First-principles data

Within r2SCAN+D3(BJ), C<sub>3</sub>H<sub>5</sub>N<sub>5</sub> (P2<sub>1</sub>/c, No. 14) (at a pressure of 4 GPa) is found to have a lowest zone-center optical phonon frequency (negative if imaginary) of 39.84 cm⁻¹.

Within PET-OMAD-S (machine-learned potential), Mg2Zn2Se3Te (C2) is found to have a lowest zone-center optical phonon frequency (negative if imaginary) of 61.06 cm⁻¹.

Within LDA, indium selenobromide (P6<sub>3</sub>mc, No. 186) is found to have a lowest zone-center optical phonon frequency (negative if imaginary) of 21.35 cm⁻¹.

C<sub>26</sub>H<sub>10</sub>F<sub>4</sub>S<sub>4</sub> (P2<sub>1</sub>/c, No. 14) was studied in r2SCAN+D3(BJ), where its lowest zone-center optical phonon frequency (negative if imaginary) equals 20.11 cm⁻¹.

Within PET-OMat-S (machine-learned potential), Ru2Ge (P63/mmc) is found to have a lowest zone-center optical phonon frequency (negative if imaginary) of -104.9 cm⁻¹.

PbSrSTe (R3m, No. 160) was studied in PBEsol, where its lowest zone-center optical phonon frequency (negative if imaginary) equals 58.26 cm⁻¹, its mean high-frequency relative permittivity equals 9.133 and its n<sub>∞</sub> (orientational average) equals 3.022.

Within HISS, In2BiTe (P4/mmm) is found to have a lowest zone-center optical phonon frequency (negative if imaginary) of 17.02 cm⁻¹.

AuMg<sub>5</sub>Ga<sub>4</sub> intermetallic (R-3m, No. 166) was studied in PET-MAD-S 1.6 (machine-learned potential), where its lowest zone-center optical phonon frequency (negative if imaginary) equals 32.35 cm⁻¹.

Within HSE06, PtPdAgGa intermetallic (P4mm, No. 99) is found to have a lowest zone-center optical phonon frequency (negative if imaginary) of 79.20 cm⁻¹.

Within PET-OMat-S (machine-learned potential), PdAg<sub>2</sub>Sn<sub>4</sub> intermetallic (C2/m, No. 12) is found to have a lowest zone-center optical phonon frequency (negative if imaginary) of 42.99 cm⁻¹.

Within PBEsol, CoPd<sub>2</sub>PtNi<sub>4</sub> intermetallic (P4/mmm, No. 123) is found to have a lowest zone-center optical phonon frequency (negative if imaginary) of 108.2 cm⁻¹.

Within MACE-MPA-0 (machine-learned potential), ZrTaAu8 (P4/m) is found to have a lowest zone-center optical phonon frequency (negative if imaginary) of 54.34 cm⁻¹.

SnPSe<sub>2</sub> (P2<sub>1</sub>/m, No. 11) was studied in SevenNet-l3i5 (machine-learned potential), where its lowest zone-center optical phonon frequency (negative if imaginary) equals -137.1 cm⁻¹.

Within LDA, Al<sub>8</sub>Ge (aluminum germanide) (I4/mmm, No. 139) is found to have a lowest zone-center optical phonon frequency (negative if imaginary) of 77.66 cm⁻¹.

Within MACE-MPA-0 (machine-learned potential), TiTaFeNi intermetallic (F-43m, No. 216) is found to have a lowest zone-center optical phonon frequency (negative if imaginary) of 115.7 cm⁻¹.

ZrRhPdCu (Pmmm) was studied in PET-OMat-S (machine-learned potential), where its lowest zone-center optical phonon frequency (negative if imaginary) equals 137.3 cm⁻¹.

Sc<sub>4</sub>TiAsTe<sub>2</sub> (P2/m, No. 10) was studied in PET-OMat-S (machine-learned potential) (remark: not the ground state), where its lowest zone-center optical phonon frequency (negative if imaginary) equals -74.40 cm⁻¹.

Within PET-OMat-S (machine-learned potential), Mn<sub>4</sub>Ir<sub>2</sub>Co intermetallic (R-3m, No. 166) is found to have a lowest zone-center optical phonon frequency (negative if imaginary) of 70.66 cm⁻¹.

Within PBEsol, Sc5In3 (Cmmm) is found to have a lowest zone-center optical phonon frequency (negative if imaginary) of 26.66 cm⁻¹.

ordered Ge<sub>2.5</sub>Si<sub>1.5</sub>C<sub>3</sub> (Cm, No. 8) was studied in PET-OMat-S (machine-learned potential), where its lowest zone-center optical phonon frequency (negative if imaginary) equals 95.87 cm⁻¹.

Within PBEsol, Nb<sub>6</sub>FePd intermetallic (Pm-3, No. 200) is found to have a lowest zone-center optical phonon frequency (negative if imaginary) of 116.7 cm⁻¹.

Within SevenNet-l3i5 (machine-learned potential), Mg<sub>3</sub>Zn<sub>3</sub>Se<sub>5</sub>Te (P3m1, No. 156) is found to have a lowest zone-center optical phonon frequency (negative if imaginary) of 25.54 cm⁻¹.

PdAu6Sn (I4/mmm) was studied in PBEsol, where its lowest zone-center optical phonon frequency (negative if imaginary) equals 48.07 cm⁻¹.

MnFe<sub>2</sub>Pt<sub>2</sub>Pd<sub>5</sub> intermetallic (P4/mmm, No. 123) was studied in MACE-MPA-0 (machine-learned potential), where its lowest zone-center optical phonon frequency (negative if imaginary) equals 42.31 cm⁻¹.

Within EAM (force field), Ni<sub>2</sub>Ag<sub>3</sub>Cu<sub>2</sub> intermetallic (C2/m, No. 12) is found to have a lowest zone-center optical phonon frequency (negative if imaginary) of 88.73 cm⁻¹.

Within PET-MAD-S 1.6 (machine-learned potential), CaVAsO<sub>6</sub> (P312, No. 149) is found to have a lowest zone-center optical phonon frequency (negative if imaginary) of -30.70 cm⁻¹.

Within r2SCAN, chromium disilicide (P4/mmm, No. 123) (remark: not the ground state) is found to have a lowest zone-center optical phonon frequency (negative if imaginary) of 212.0 cm⁻¹.

HgZn<sub>2</sub>S<sub>2</sub>Se (P3m1, No. 156) was studied in PBEsol, where its lowest zone-center optical phonon frequency (negative if imaginary) equals 25.28 cm⁻¹.

Zr<sub>2</sub>Sn intermetallic (P6<sub>3</sub>/mmc, No. 194) was studied in PET-MAD-S 1.6 (machine-learned potential), where its lowest zone-center optical phonon frequency (negative if imaginary) equals 85.98 cm⁻¹.

Within CHGNet 0.3.0 (machine-learned potential), NiVO<sub>4</sub> (nickel vanadium oxide) (Imma, No. 74) is found to have a lowest zone-center optical phonon frequency (negative if imaginary) of 89.10 cm⁻¹.

manganese(II) carbodiimide (P6<sub>3</sub>/mmc, No. 194) was studied in PBEsol (remark: not the ground state), where its lowest zone-center optical phonon frequency (negative if imaginary) equals 49.30 cm⁻¹.

Ga6P2NSb3 (P3m1) was studied in SevenNet-0 (machine-learned potential), where its lowest zone-center optical phonon frequency (negative if imaginary) equals -54.85 cm⁻¹.